Q: What does r2SCAN give for K3NaZn2Sn2 [Pm]?
A: The theoretical largest gap near EF is 0.314 eV and the theoretical energy separation between the highest filled and lowest empty states is 0.314 eV.

Task: estimate the r²SCAN+rVV10 result for CaAg4Zn2 (101) [I4/mmm] (12.5 Å thick layer).
Answer: theoretical VBM–CBM gap 0.00 eV

Q: What does r2SCAN give for sulfur on the tellurium site (S_{Te}) in TaW3Se7Te [P3m1] (substitution level 1/4)?
A: The density of states within about 0.4 eV of the Fermi energy is 0.200 states/eV per atom.

Task: estimate the HISS result for Ir3RhIn4 [I4/mmm].
Answer: density of states within about 0.4 eV of the Fermi energy 0.327 states/eV per atom

Task: estimate the SG4 result for In5AlAs2P2Sb2 [Pm].
Answer: enthalpy of formation -0.09 eV atom⁻¹

Task: estimate the optPBE-vdW result for the (110) surface of Sc3RuPt2 [P4/mmm] (4.6 Å film) (remark: doubtful: it includes the strain energy of another functional's geometry).
Answer: surface energy 1.57 J/m2

Task: estimate the optB88-vdW result for Mo3TeSSe4 [Cm].
Answer: theoretical VBM–CBM gap 0.87 eV

Q: What does PBEsol give for a (001)-cut slab of YIr4Ga6 (thickness: approx. 9 Å, indexing: ordered cell)?
A: The density of states within about 0.2 eV of the Fermi energy is 0.524 states/eV per atom.

Task: estimate the PET-MAD-S 1.6 (machine-learned potential) result for the (11-20) surface of Zr4SnC2Se [P-6m2] (8.5 Å film).
Answer: surface energy 2.09 J/m2

Task: estimate the HSE06 result for YPd3Au4 (100) [I4/mmm] (6.1 Å thick layer).
Answer: vacuum work function 4.60 eV

Q: What does PBEsol give for PbCO3 [R32] (remark: doubtful)?
A: The me* is 0.90 m₀.

Task: estimate the HSE06 result for Co substituting for Cu in CuO [P42/mmc] (1 in 16).
Answer: density of states within about 0.4 eV of the Fermi energy 0.005 states/eV per atom, total spin moment ms of the cell 2 Bohr magnetons and largest on-site spin moment 2.505 Bohr magnetons

Q: What does PBEsol give for PtPd3Cu3 [R-3]?
A: The theoretical VBM–CBM gap is 0.00 eV.

Q: What does PET-MAD-S 1.6 (machine-learned potential) give for rhodium on the yttrium site (Rh_{Y}) in Y2C3N6 [P-1] (substitution level 1/6)?
A: The energy of substitution is 8.23 eV.

Q: What does LDA give for a neutral gallium vacancy (V_{Ga}) in Ag2GaGeTe4 [I-4] (32-atom supercell, elemental reference states) (remark: doubtful: it includes the strain energy of another functional's geometry)?
A: The formation energy is 0.81 eV.

Q: What does HSE06 give for Zr3FeCu (100) [C2/m] (7.8 Å thick layer)?
A: The theoretical VBM–CBM gap is 0.00 eV.